Computed values

Task: estimate the r²SCAN result for Ba3ScB9O18 [P63/m].
Answer: mean Bader basin volume V<sub>Bader</sub> of Ba 24.3 Å^3, mean Bader basin volume V<sub>Bader</sub> of Sc 8.4 Å^3, mean Bader basin volume V<sub>Bader</sub> of B 1.5 Å^3 and mean Bader basin volume V<sub>Bader</sub> of O 15.0 Å^3

Q: What does r²SCAN give for YHfAl [P4/nmm]?
A: The mean Bader basin volume V<sub>Bader</sub> of Y is 18.8 Å^3, the mean Bader basin volume V<sub>Bader</sub> of Hf is 21.8 Å^3 and the mean Bader basin volume V<sub>Bader</sub> of Al is 33.1 Å^3.

Q: What does r²SCAN give for tetragonal VNi<sub>4</sub>Pd<sub>3</sub> [I4/mmm]?
A: The mean Bader basin volume V<sub>Bader</sub> of V is 9.5 Å^3, the mean Bader basin volume V<sub>Bader</sub> of Ni is 11.2 Å^3 and the mean Bader basin volume V<sub>Bader</sub> of Pd is 15.0 Å^3.

Q: What does r²SCAN give for Hf2RhGa2 [C2/m]?
A: The mean Bader basin volume V<sub>Bader</sub> of Hf is 15.1 Å^3, the mean Bader basin volume V<sub>Bader</sub> of Rh is 21.1 Å^3 and the mean Bader basin volume V<sub>Bader</sub> of Ga is 18.3 Å^3.

Q: What does r²SCAN give for orthorhombic SrRu<sub>2</sub>Ge<sub>3</sub> [Cmcm]?
A: The mean Bader basin volume V<sub>Bader</sub> of Sr is 18.8 Å^3, the mean Bader basin volume V<sub>Bader</sub> of Ru is 18.7 Å^3 and the mean Bader basin volume V<sub>Bader</sub> of Ge is 18.2 Å^3.

Q: What does r2SCAN+rVV10 give for tetragonal CuSnSb<sub>2</sub> [I-42d]?
A: The mean Bader basin volume V<sub>Bader</sub> of Cu is 18.2 Å^3, the mean Bader basin volume V<sub>Bader</sub> of Sn is 30.1 Å^3 and the mean Bader basin volume V<sub>Bader</sub> of Sb is 34.0 Å^3.

Task: estimate the r2SCAN+rVV10 result for cubic Cs<sub>2</sub>NaSmCl<sub>6</sub> [Fm-3m].
Answer: mean Bader basin volume V<sub>Bader</sub> of Cs 39.4 Å^3, mean Bader basin volume V<sub>Bader</sub> of Na 8.5 Å^3, mean Bader basin volume V<sub>Bader</sub> of Sm 16.7 Å^3 and mean Bader basin volume V<sub>Bader</sub> of Cl 34.3 Å^3

Task: estimate the r²SCAN result for orthorhombic La<sub>3</sub>AlO<sub>6</sub> [Cmc2<sub>1</sub>].
Answer: mean Bader basin volume V<sub>Bader</sub> of La 18.7 Å^3, mean Bader basin volume V<sub>Bader</sub> of Al 3.7 Å^3 and mean Bader basin volume V<sub>Bader</sub> of O 15.9 Å^3

Task: estimate the r²SCAN result for orthorhombic MnCu<sub>4</sub>Ga [Cmmm].
Answer: mean Bader basin volume V<sub>Bader</sub> of Mn 11.2 Å^3, mean Bader basin volume V<sub>Bader</sub> of Cu 12.5 Å^3 and mean Bader basin volume V<sub>Bader</sub> of Ga 13.2 Å^3

Task: estimate the r2SCAN+rVV10 result for orthorhombic Na<sub>2</sub>ZnSn<sub>2</sub>S<sub>6</sub> [Fdd2].
Answer: mean Bader basin volume V<sub>Bader</sub> of Na 10.6 Å^3, mean Bader basin volume V<sub>Bader</sub> of Zn 13.2 Å^3, mean Bader basin volume V<sub>Bader</sub> of Sn 17.7 Å^3 and mean Bader basin volume V<sub>Bader</sub> of S 33.9 Å^3

Q: What does r²SCAN give for Hf2Ru5GeB2 [P4/mbm]?
A: The mean Bader basin volume V<sub>Bader</sub> of Hf is 12.1 Å^3, the mean Bader basin volume V<sub>Bader</sub> of Ru is 15.8 Å^3, the mean Bader basin volume V<sub>Bader</sub> of Ge is 13.2 Å^3 and the mean Bader basin volume V<sub>Bader</sub> of B is 7.6 Å^3.

Q: What does r²SCAN give for orthorhombic Pt<sub>2</sub>Cu<sub>2</sub>Au [Cmmm]?
A: The mean Bader basin volume V<sub>Bader</sub> of Pt is 17.2 Å^3, the mean Bader basin volume V<sub>Bader</sub> of Cu is 10.5 Å^3 and the mean Bader basin volume V<sub>Bader</sub> of Au is 17.4 Å^3.